DFT results

crystal; symmetry; theory; bulk interlayer spacing [Å]; minimum interatomic separation between neighbouring layers [Å]
BaSr3Ir; Pmn21; r2SCAN+rVV10; 7.46; 4.34